Calculated properties

## AlGa5InSb7 (space group #160)
rev-vdW-DF2 results
remark: doubtful: it includes the strain energy of another functional's geometry
ΔHf: -0.11 eV/atom

## Cu2GeP2SiZr2 (space group #115)
HSE06 results
remark: doubtful: it includes the strain energy of another functional's geometry
ΔHf: -0.80 eV/atom

## DySBr (space group Pmmn)
r2SCAN-L results
remark: doubtful: it includes the strain energy of another functional's geometry
ΔHf: -2.18 eV/atom

## NiRhScY (space group #216)
LDA results
ΔHf: -0.64 eV/atom

## Co2LaN2Sr (space group #115)
vdW-DF-cx results
remark: doubtful: it includes the strain energy of another functional's geometry
ΔHf: -0.90 eV/atom

## CKNO (space group #160)
vdW-DF2 results
ΔHf: -1.23 eV/atom

## CdZr (space group #129)
vdW-DF-cx results
remark: doubtful: it includes the strain energy of another functional's geometry
ΔHf: -0.14 eV/atom

## N2TaTi (space group #59)
OFR2 results
remark: doubtful: it includes the strain energy of another functional's geometry
ΔHf: -1.60 eV/atom